Calculations on PbSiO4 (#82) with r2SCAN meta-GGA yield an electronic part of the relative permittivity at the r²SCAN level of 3.19.
With r2SCAN meta-GGA, we obtain for AlGa3O6 (#2) an electronic part of the relative permittivity at the r²SCAN level of 3.55.
Calculations on IrSnSe (#14) with r2SCAN meta-GGA yield an electronic part of the relative permittivity at the r²SCAN level of 18.78.
With r2SCAN meta-GGA, we obtain for RaTe3O8 (#84) an electronic part of the relative permittivity at the r²SCAN level of 4.76.
Calculations on Nb2SnZnO8 (#15) with r2SCAN meta-GGA yield an electronic part of the relative permittivity at the r²SCAN level of 4.96.
With r2SCAN meta-GGA, we obtain for CdMgTeSe (#160) an electronic part of the relative permittivity at the r²SCAN level of 5.75.
Calculations on CsSmCdTe3 (Cmcm) with r2SCAN meta-GGA yield an electronic part of the relative permittivity at the r²SCAN level of 6.10.
Calculations on BaIn2Sb4 (Pnma) with r2SCAN meta-GGA yield an electronic part of the relative permittivity at the r²SCAN level of 19.75.
Calculations on LiZnPO4 (Pna21) with r2SCAN meta-GGA yield an electronic part of the relative permittivity at the r²SCAN level of 2.58.
With r2SCAN meta-GGA, we obtain for Cd3Te2O6Cl2 (#12) an electronic part of the relative permittivity at the r²SCAN level of 3.75.
Calculations on NdRb2As5O15 (#9) with r2SCAN meta-GGA yield an electronic part of the relative permittivity at the r²SCAN level of 2.81.
Calculations on AgLaO2 (#166) with r2SCAN meta-GGA yield an electronic part of the relative permittivity at the r²SCAN level of 4.48.
Calculations on LaPbCsF6 (#44) with r2SCAN meta-GGA yield an electronic part of the relative permittivity at the r²SCAN level of 2.61.
With r2SCAN meta-GGA, we obtain for pyrite-type CdSe2 an electronic part of the relative permittivity at the r²SCAN level of 8.88.
With r2SCAN meta-GGA, we obtain for ScCu3Se3 (#148) an electronic part of the relative permittivity at the r²SCAN level of 11.97.
With r2SCAN meta-GGA, we obtain for Zn2Sr2As3 (#12) an electronic part of the relative permittivity at the r²SCAN level of 11.14.